{"compound": "Mg2NiRhAs2", "space_group": "Pmn2_1, #31", "method": "r2SCAN", "bulk modulus [GPa]": 116}
{"compound": "TiRe2", "space_group": "I4/mmm", "method": "r2SCAN", "bulk modulus [GPa]": 288}
{"compound": "Rb2AlBO4", "space_group": "F-43m", "method": "r2SCAN", "bulk modulus [GPa]": 131}
{"compound": "Li4ZnN2", "space_group": "R-3m, #166", "method": "r2SCAN", "bulk modulus [GPa]": 70}
{"compound": "HfTaMoO6", "space_group": "P42nm", "method": "r²SCAN+U+rVV10", "bulk modulus [GPa]": 232}
{"compound": "Eu3GaO", "space_group": "I4/mcm", "method": "r2SCAN", "bulk modulus [GPa]": 52}
{"compound": "PtGaAl", "space_group": "F-43m, #216", "method": "r2SCAN", "bulk modulus [GPa]": 141}
{"compound": "Sr2Mg2Sb2Te", "space_group": "R-3m, #166", "method": "r²SCAN+rVV10", "bulk modulus [GPa]": 41}
{"compound": "Ba16Ni15MnO32", "space_group": "P2/m, #10", "method": "r²SCAN+U", "bulk modulus [GPa]": 84}
{"compound": "Sc5ZnSb3", "space_group": "P6_3/mcm, #193", "method": "r²SCAN+rVV10", "bulk modulus [GPa]": 83}
{"compound": "sodalite-type zinc selenide", "method": "r²SCAN+rVV10", "bulk modulus [GPa]": 52, "observed": "ZnSe (zincblende, F-43m): bulk modulus 62 GPa (ultrasonic)"}
{"compound": "Ni16VSi7O32", "space_group": "P-43m", "method": "r²SCAN+U", "bulk modulus [GPa]": 221}
{"compound": "chalcopyrite copper indium sulfide", "space_group": "I-42d, #122", "method": "r²SCAN+rVV10", "bulk modulus [GPa]": 77, "observed": "bulk modulus 71.1 GPa (chalcopyrite)"}
{"compound": "TiO2", "space_group": "Pbcn", "method": "r2SCAN", "bulk modulus [GPa]": 203, "observed": "TiO2 (phase not stated): bulk modulus 203 GPa (adiabatic, with K' = 4.9, shock compression)"}
{"compound": "Ba4La8Zn3FeO20", "space_group": "P-42m, #111", "method": "r²SCAN+U", "bulk modulus [GPa]": 117}
{"compound": "Mg2NiMnO4", "space_group": "P4/mmm, #123", "method": "r²SCAN+U", "bulk modulus [GPa]": 175}
{"compound": "Be8Hg2Po7Te3", "space_group": "P1, #1", "method": "r2SCAN", "bulk modulus [GPa]": 49}
{"compound": "CsTi2W5Si14N28", "space_group": "Pm, #6", "method": "r2SCAN", "bulk modulus [GPa]": 79}
{"compound": "Lu8Hf3Se18", "space_group": "C2/m", "method": "r²SCAN+D4", "bulk modulus [GPa]": 41}
{"compound": "Dy6Ni16Si7", "space_group": "Pmm2, #25", "method": "r2SCAN", "bulk modulus [GPa]": 139}
{"compound": "SrLa2Y5NiBi6S2", "space_group": "P6_3mc, #186", "method": "r²SCAN+rVV10", "bulk modulus [GPa]": 64}
{"compound": "KZr4N5", "space_group": "R-3m", "method": "r2SCAN", "bulk modulus [GPa]": 170}
{"compound": "ScTi9N9", "space_group": "P-1, #2", "method": "r2SCAN", "bulk modulus [GPa]": 259}
{"compound": "NbCo2", "space_group": "Fd-3m, #227", "method": "LDA", "bulk modulus [GPa]": 279}